Calculated properties

We ran SevenNet-0 (machine-learned potential) on a (100) slab of ZrSiO4 (I-4m2, #119) (7.5 Å film) and found that its surface energy γ is 0.43 J m⁻².